According to r2SCAN, intermetallic BaZn3Ga2 in C2/m has a plasma frequency of 4.07 eV, a rms Fermi velocity of 7.03 ×10⁵ m/s, a resistivity times mean free path of 21.9 ×10⁻¹⁶ Ω m², a lowest plasma frequency of 3.24 eV, a highest plasma frequency of 4.99 eV and a resistivity times mean free path along best axis of 15.2 ×10⁻¹⁶ Ω m².

According to r2SCAN, intermetallic La2RhGa8 in P4/mmm has a plasma frequency of 4.68 eV, a rms Fermi velocity of 7.10 ×10⁵ m/s, a resistivity times mean free path of 16.7 ×10⁻¹⁶ Ω m², a lowest plasma frequency of 2.94 eV, a highest plasma frequency of 5.34 eV and a resistivity times mean free path along best axis of 13.0 ×10⁻¹⁶ Ω m².

At the r2SCAN level, intermetallic Zr3PdZn2 in P4mm shows a plasma frequency of 3.04 eV, a rms Fermi velocity of 3.05 ×10⁵ m/s, a resistivity times mean free path of 18.4 ×10⁻¹⁶ Ω m², a lowest plasma frequency of 2.19 eV, a highest plasma frequency of 3.39 eV and a resistivity times mean free path along best axis of 14.8 ×10⁻¹⁶ Ω m².

At the r2SCAN level, intermetallic Sr2Ir7In12 in P-6 shows a plasma frequency of 3.44 eV, a rms Fermi velocity of 4.30 ×10⁵ m/s, a resistivity times mean free path of 19.3 ×10⁻¹⁶ Ω m², a lowest plasma frequency of 2.64 eV, a highest plasma frequency of 4.64 eV and a resistivity times mean free path along best axis of 11.5 ×10⁻¹⁶ Ω m².